First-principles data

crystal, system, method, remark, result
gaseous niobium pentachloride (NbCl5), "Nb atom (bonded to 5 Cl), single molecule in vacuum", r2SCAN ΔSCF on r2SCAN+rVV10 geometries, "its lab check passed, but lacked some of these elements; its calibration, in a metal, may not carry over; less sure for a transition metal in a compound", "core-level Nb 3d5/2 binding energy (from the vacuum level, calibrated to one measured line) 214.71 eV"
gaseous niobium pentafluoride (NbF5), "Nb atom (bonded to 5 F), isolated molecule", PBEsol ΔSCF on r2SCAN+rVV10 geometries, "its lab check passed, but lacked some of these elements; its calibration, in a metal, may not carry over; less sure for a transition metal in a compound", "core-level Nb 3d5/2 binding energy (from the vacuum level, calibrated to one measured line) 216.51 eV"
RuAl(110) (clean surface), "Nb atom (bonded to 5 Cl, and to Al of the surface) of intact adsorbed NbCl5, surface concentration Γ = 1.00 nm⁻²", PBEsol ΔSCF on r2SCAN+rVV10 geometries, "its lab check passed, but had no case like this; its calibration, in a metal, may not carry over; at best metastable, as a reacted form is lower; less sure for a transition metal in a compound", "core-level Nb 3d5/2 binding energy (from the Fermi level, calibrated to one measured line) 204.47 eV"
"H/Si(100)-(2×1) (1 ML, one H per dimer atom)", "Nb atom (bonded to H and 5 Cl) of intact adsorbed NbCl5, surface concentration Γ = 0.85 nm⁻²", r2SCAN ΔSCF on r2SCAN+rVV10 geometries, "its lab check passed, but had no case like this; its calibration, in a metal, may not carry over; less sure, as electrons probably drifted into a level that the hole pulls down; less sure for a transition metal in a compound", "core-level Nb 3d5/2 binding energy (from the vacuum level of the adsorbate-free surface, calibrated to one measured line) 212.37 eV"
"hydroxylated α-cristobalite SiO2(101) (single silanols, 4.9 OH/nm²)", "Nb atom (bonded to 5 O, and to O of the surface) of intact adsorbed Nb(OEt)5, surface concentration Γ = 0.61 nm⁻²", HSE06 ΔSCF on r2SCAN+rVV10 geometries, "its lab check passed, but had no case like this; its calibration, in a metal, may not carry over; less sure for a transition metal in a compound", "core-level Nb 3d5/2 binding energy (from the vacuum level of the adsorbate-free surface, calibrated to one measured line) 212.31 eV"